Calculated properties

r2SCAN+rVV10 gives the reaction SiCl4 → SiCl3* + Cl* (dissociative adsorption) on unpassivated TiN(100) surface (periodic surface cell, 1.16 nm²) a Bader partial charge of the reacting titanium atom at the transition state of 1.89 e, a Bader partial charge of the reacting nitrogen atom at the transition state of -2.03 e, a Bader partial charge of the reacting silicon atom at the transition state of 1.52 e and a Bader partial charge of the reacting chlorine atom at the transition state of -0.69 e.